Relaxed structures from a DFT study of Ge (P63/mmc); hexagonal-diamond structure, in tension along [0001]

They can include metastable forms, forms that only their symmetry keeps from distorting, and reference structures, such as a clean host or a free molecule. Many lattices were held, and may come from another functional.

The crystal (Ge), relaxed in r2SCAN with its tensile strain held at 1% and its other strains free:
{"group": "P6_3/mmc", "cell": {"a": 3.996, "c": 6.675}, "sites": [["Ge", "4f", "1/3", "2/3", 0.5635]]}

The crystal (Ge), relaxed in r2SCAN with its tensile strain held at 2.5% and its other strains free:
{"group": "P6_3/mmc", "cell": {"a": 3.991, "c": 6.775}, "sites": [["Ge", "4f", "1/3", "2/3", 0.5643]]}

The crystal (Ge), relaxed in r2SCAN with its tensile strain held at 5% and its other strains free:
{"group": "P6_3/mmc", "cell": {"a": 3.983, "c": 6.94}, "sites": [["Ge", "4f", "1/3", "2/3", 0.5653]]}

The crystal (Ge), relaxed in r2SCAN with its tensile strain held at 7.5% and its other strains free:
{"group": "P6_3/mmc", "cell": {"a": 3.976, "c": 7.105}, "sites": [["Ge", "4f", "1/3", "2/3", 0.5658]]}

The crystal (Ge), relaxed in r2SCAN with its tensile strain held at 10% and its other strains free:
{"group": "P6_3/mmc", "cell": {"a": 3.972, "c": 7.27}, "sites": [["Ge", "4f", "1/3", "2/3", 0.5663]]}

The crystal (Ge), relaxed in r2SCAN with its tensile strain held at 12.5% and its other strains free:
{"group": "P6_3/mmc", "cell": {"a": 3.967, "c": 7.436}, "sites": [["Ge", "4f", "1/3", "2/3", 0.5659]]}

The crystal (Ge), relaxed in r2SCAN with its tensile strain held at 15% and its other strains free:
{"group": "P6_3/mmc", "cell": {"a": 3.962, "c": 7.601}, "sites": [["Ge", "4f", "1/3", "2/3", 0.565]]}

The crystal (Ge), relaxed in r2SCAN with its tensile strain held at 20% and its other strains free:
{"group": "P6_3/mmc", "cell": {"a": 3.952, "c": 7.931}, "sites": [["Ge", "4f", "1/3", "2/3", 0.5627]]}

The crystal (Ge), relaxed in r2SCAN with its tensile strain held at 17.5% and its other strains free:
{"group": "P6_3/mmc", "cell": {"a": 3.957, "c": 7.766}, "sites": [["Ge", "4f", "1/3", "2/3", 0.564]]}

The crystal (Ge), relaxed in r2SCAN with its tensile strain held at 22.5% and its other strains free:
{"group": "P6_3/mmc", "cell": {"a": 3.953, "c": 8.096}, "sites": [["Ge", "4f", "1/3", "2/3", 0.5604]]}

The crystal (Ge), relaxed in PBEsol with the lattice free:
{"group": "P6_3/mmc", "cell": {"a": 3.997, "c": 6.593}, "sites": [["Ge", "4f", "1/3", "2/3", 0.5628]]}

The crystal (Ge), relaxed in PBEsol with its tensile strain held at 1% and its other strains free:
{"group": "P6_3/mmc", "cell": {"a": 3.992, "c": 6.659}, "sites": [["Ge", "4f", "1/3", "2/3", 0.5635]]}

The crystal (Ge), relaxed in PBEsol with its tensile strain held at 2.5% and its other strains free:
{"group": "P6_3/mmc", "cell": {"a": 3.983, "c": 6.758}, "sites": [["Ge", "4f", "1/3", "2/3", 0.5645]]}

The crystal (Ge), relaxed in PBEsol with its tensile strain held at 5% and its other strains free:
{"group": "P6_3/mmc", "cell": {"a": 3.972, "c": 6.923}, "sites": [["Ge", "4f", "1/3", "2/3", 0.5657]]}

The crystal (Ge), relaxed in PBEsol with its tensile strain held at 7.5% and its other strains free:
{"group": "P6_3/mmc", "cell": {"a": 3.964, "c": 7.088}, "sites": [["Ge", "4f", "1/3", "2/3", 0.5666]]}

The crystal (Ge), relaxed in PBEsol with its tensile strain held at 10% and its other strains free:
{"group": "P6_3/mmc", "cell": {"a": 3.959, "c": 7.253}, "sites": [["Ge", "4f", "1/3", "2/3", 0.5671]]}

The crystal (Ge), relaxed in PBEsol with its tensile strain held at 12.5% and its other strains free:
{"group": "P6_3/mmc", "cell": {"a": 3.953, "c": 7.418}, "sites": [["Ge", "4f", "1/3", "2/3", 0.5674]]}

The crystal (Ge), relaxed in PBEsol with its tensile strain held at 15% and its other strains free:
{"group": "P6_3/mmc", "cell": {"a": 3.945, "c": 7.582}, "sites": [["Ge", "4f", "1/3", "2/3", 0.567]]}

The crystal (Ge), relaxed in PBEsol with its tensile strain held at 20% and its other strains free:
{"group": "P6_3/mmc", "cell": {"a": 3.924, "c": 7.912}, "sites": [["Ge", "4f", "1/3", "2/3", 0.5654]]}

The crystal (Ge), relaxed in PBEsol with its tensile strain held at 17.5% and its other strains free:
{"group": "P6_3/mmc", "cell": {"a": 3.934, "c": 7.747}, "sites": [["Ge", "4f", "1/3", "2/3", 0.5664]]}

The crystal (Ge), relaxed in RPBE with the lattice free:
{"group": "P6_3/mmc", "cell": {"a": 4.098, "c": 6.754}, "sites": [["Ge", "4f", "1/3", "2/3", 0.5627]]}

The crystal (Ge), relaxed in RPBE with its tensile strain held at 1% and its other strains free:
{"group": "P6_3/mmc", "cell": {"a": 4.094, "c": 6.822}, "sites": [["Ge", "4f", "1/3", "2/3", 0.5633]]}

The crystal (Ge), relaxed in RPBE with its tensile strain held at 2.5% and its other strains free:
{"group": "P6_3/mmc", "cell": {"a": 4.088, "c": 6.923}, "sites": [["Ge", "4f", "1/3", "2/3", 0.564]]}

The crystal (Ge), relaxed in RPBE with its tensile strain held at 5% and its other strains free:
{"group": "P6_3/mmc", "cell": {"a": 4.081, "c": 7.092}, "sites": [["Ge", "4f", "1/3", "2/3", 0.5649]]}

The crystal (Ge), relaxed in RPBE with its tensile strain held at 7.5% and its other strains free:
{"group": "P6_3/mmc", "cell": {"a": 4.073, "c": 7.261}, "sites": [["Ge", "4f", "1/3", "2/3", 0.5656]]}

The crystal (Ge), relaxed in RPBE with its tensile strain held at 10% and its other strains free:
{"group": "P6_3/mmc", "cell": {"a": 4.07, "c": 7.43}, "sites": [["Ge", "4f", "1/3", "2/3", 0.5658]]}

The crystal (Ge), relaxed in RPBE with its tensile strain held at 12.5% and its other strains free:
{"group": "P6_3/mmc", "cell": {"a": 4.067, "c": 7.598}, "sites": [["Ge", "4f", "1/3", "2/3", 0.5656]]}

The crystal (Ge), relaxed in RPBE with its tensile strain held at 15% and its other strains free:
{"group": "P6_3/mmc", "cell": {"a": 4.061, "c": 7.767}, "sites": [["Ge", "4f", "1/3", "2/3", 0.5649]]}

The crystal (Ge), relaxed in RPBE with its tensile strain held at 17.5% and its other strains free:
{"group": "P6_3/mmc", "cell": {"a": 4.055, "c": 7.936}, "sites": [["Ge", "4f", "1/3", "2/3", 0.5637]]}

The crystal (Ge), relaxed in RPBE with its tensile strain held at 20% and its other strains free:
{"group": "P6_3/mmc", "cell": {"a": 4.05, "c": 8.105}, "sites": [["Ge", "4f", "1/3", "2/3", 0.562]]}

The crystal (Ge), relaxed in RPBE with its tensile strain held at 18.75% and its other strains free:
{"group": "P6_3/mmc", "cell": {"a": 4.053, "c": 8.021}, "sites": [["Ge", "4f", "1/3", "2/3", 0.5629]]}

The crystal (Ge), relaxed in RPBE with its tensile strain held at 16.35% and its other strains free:
{"group": "P6_3/mmc", "cell": {"a": 4.058, "c": 7.859}, "sites": [["Ge", "4f", "1/3", "2/3", 0.5642]]}
